Task: estimate the HSE result for a neutral Te vacancy (site 2 of 9) in a sheet of Bi3InSb2Te9 (30-atom cell) (remark: doubtful).
Answer: electron affinity (EA) 4.47 eV